Simulation summary

Mo1 S6 Sn2 (#12) / r²SCAN+rVV10 / mean density of states in a window of roughly ±0.2 eV centred on E<sub>F</sub>: 0.235 states/eV per atom / spin polarization near E<sub>F</sub>: 36.55 % / largest local spin magnetic moment μ<sub>spin</sub>: 1.440 Bohr magnetons
C1 Ga4 (#221) / r2SCAN meta-GGA / mean density of states in a window of roughly ±0.2 eV centred on E<sub>F</sub>: 0.415 states/eV per atom / E − E(P-43m): 210.4 meV per atom
Ni5 Ti1 (#216), lattice fixed to that of ZrNi<sub>5</sub> / LDA (VWN) / mean density of states in a window of roughly ±0.2 eV centred on E<sub>F</sub>: 1.121 states/eV per atom
Cl3 Zr1 (#193), ε<sub>biax</sub> = -2.4% in the (10-10) plane / DFT-LDA (remark: doubtful: the average over energy may be far from the value at the Fermi level itself, and can even change the other way) / mean density of states in a window of roughly ±0.2 eV centred on E<sub>F</sub>: 0.346 states/eV per atom
AuAlO2 (P4/mmm) / DFT-LDA (remark: doubtful) / mean density of states in a window of roughly ±0.2 eV centred on E<sub>F</sub>: 0.313 states/eV per atom
zincblende GaBi (#216), P = 4 GPa / GGA-PBE (remark: doubtful) / mean density of states in a window of roughly ±0.2 eV centred on E<sub>F</sub>: 0.089 states/eV per atom
Mo1 N2 V1 (#164), ε<sub>biax</sub> = -1.5% in the (0001) plane / WC / mean density of states in a window of roughly ±0.2 eV centred on E<sub>F</sub>: 0.451 states/eV per atom / average Fermi velocity: 5.192 10⁵ m/s / E<sub>strain</sub>: 10.01 meV per atom / half-trace of the in-plane stress tensor (compression negative): -11.70 GPa
C1 N3 Nb1 W3 (#8) / DFT-LDA / mean density of states in a window of roughly ±0.2 eV centred on E<sub>F</sub>: 0.359 states/eV per atom
ordered Pt<sub>2</sub>Ge<sub>0.5</sub>Si<sub>0.5</sub> (#187), lattice fixed to that of Ni<sub>4</sub>GeSi / GGA-PBEsol / mean density of states in a window of roughly ±0.2 eV centred on E<sub>F</sub>: 0.386 states/eV per atom
Al2 Cu2 Ga1 (#156) / GGA-PBE / mean density of states in a window of roughly ±0.2 eV centred on E<sub>F</sub>: 0.312 states/eV per atom
Al4 Co1 (#12), P = 10 GPa / rev-vdW-DF2 / mean density of states in a window of roughly ±0.2 eV centred on E<sub>F</sub>: 0.401 states/eV per atom
Nb1 Se4 W1 (#187), ε<sub>biax</sub> = -3.6% in the (0001) plane / GGA-PBEsol / mean density of states in a window of roughly ±0.2 eV centred on E<sub>F</sub>: 0.536 states/eV per atom
C1 Si1 Ta1 V1 (#160) / GGA-PBE / mean density of states in a window of roughly ±0.2 eV centred on E<sub>F</sub>: 0.904 states/eV per atom / average Fermi velocity: 3.470 10⁵ m/s
hcp Ag (P63/mmc), +1% uniaxial strain along [0001] / GGA-PBE / mean density of states in a window of roughly ±0.2 eV centred on E<sub>F</sub>: 0.294 states/eV per atom / E<sub>strain</sub>: 0.639 meV per atom / uniaxial stress σ (positive in tension): 1.113 GPa
C2 Ta1 Zr1 (#166) / r2SCAN meta-GGA / mean density of states in a window of roughly ±0.2 eV centred on E<sub>F</sub>: 0.270 states/eV per atom / average Fermi velocity: 7.680 10⁵ m/s
Ru2Ni2CuAl5 (P2/m), -2.4% uniaxial strain along [001] / rev-vdW-DF2 / mean density of states in a window of roughly ±0.2 eV centred on E<sub>F</sub>: 0.363 states/eV per atom
SrCo2As2 (I4/mmm) / r2SCAN meta-GGA / mean density of states in a window of roughly ±0.2 eV centred on E<sub>F</sub>: 0.557 states/eV per atom / spin polarization near E<sub>F</sub>: 21.56 % / largest local spin magnetic moment μ<sub>spin</sub>: 0.627 Bohr magnetons
Fe5Co2Ni3 (P2/m) / DFT-LDA / mean density of states in a window of roughly ±0.2 eV centred on E<sub>F</sub>: 0.883 states/eV per atom / spin polarization near E<sub>F</sub>: -52.21 % / largest local spin magnetic moment μ<sub>spin</sub>: 2.622 Bohr magnetons
Hf2TaSe6, sheet / DFT-LDA / mean density of states in a window of roughly ±0.2 eV centred on E<sub>F</sub>: 0.333 states/eV per atom
C1 Ge2 Si1 (#115), ε<sub>biax</sub> = +1% in the (100) plane / GFN1-xTB (tight binding) / mean density of states in a window of roughly ±0.2 eV centred on E<sub>F</sub>: 0.100 states/eV per atom / E<sub>strain</sub>: 1.909 meV per atom / half-trace of the in-plane stress tensor (compression negative): 1.696 GPa
Mo1 Si4 Ti1 (#38), ε<sub>biax</sub> = +2.4% in the (100) plane / SCAN / mean density of states in a window of roughly ±0.2 eV centred on E<sub>F</sub>: 0.531 states/eV per atom
NaTi2CAs (P4mm) / GGA-PBE (remark: doubtful) / mean density of states in a window of roughly ±0.2 eV centred on E<sub>F</sub>: 0.416 states/eV per atom
TiTaSnTe6 (P3m1), at 4 GPa / DFT-LDA / mean density of states in a window of roughly ±0.2 eV centred on E<sub>F</sub>: 0.580 states/eV per atom
marcasite-type NiSb<sub>2</sub>, ε<sub>biax</sub> = +1.2% in the (001) plane / SCAN / mean density of states in a window of roughly ±0.2 eV centred on E<sub>F</sub>: 0.429 states/eV per atom
Ge5 Sn1 (#155) / WC / mean density of states in a window of roughly ±0.2 eV centred on E<sub>F</sub>: 0.501 states/eV per atom
K2BiNbO6 (Pmm2), on the lattice of K2TaNbO6 / LAK / mean density of states in a window of roughly ±0.2 eV centred on E<sub>F</sub>: 0.073 states/eV per atom
Nb1 Pt1 S2 Se2 (#12), lattice fixed to that of VPtS<sub>2</sub>Se<sub>2</sub> / rVV10 / mean density of states in a window of roughly ±0.2 eV centred on E<sub>F</sub>: 0.628 states/eV per atom
C1 Cr1 Si1 Ti1 (#160) / r2SCAN meta-GGA / mean density of states in a window of roughly ±0.2 eV centred on E<sub>F</sub>: 0.915 states/eV per atom / average Fermi velocity: 2.438 10⁵ m/s
Pd1 Si2 Zr1 (#31) / r²SCAN+rVV10 / mean density of states in a window of roughly ±0.2 eV centred on E<sub>F</sub>: 0.247 states/eV per atom
W2N (R-3m) / DFT-LDA / mean density of states in a window of roughly ±0.2 eV centred on E<sub>F</sub>: 0.545 states/eV per atom / average Fermi velocity: 4.122 10⁵ m/s
IrCu3 (C2/m) / DFT-LDA / mean density of states in a window of roughly ±0.2 eV centred on E<sub>F</sub>: 0.677 states/eV per atom / average Fermi velocity: 3.797 10⁵ m/s
Ni2 Pd1 Pt1 (#160) / DFT-LDA / mean density of states in a window of roughly ±0.2 eV centred on E<sub>F</sub>: 1.618 states/eV per atom / average Fermi velocity: 2.684 10⁵ m/s / spin polarization near E<sub>F</sub>: -62.47 % / largest local spin magnetic moment μ<sub>spin</sub>: 0.794 Bohr magnetons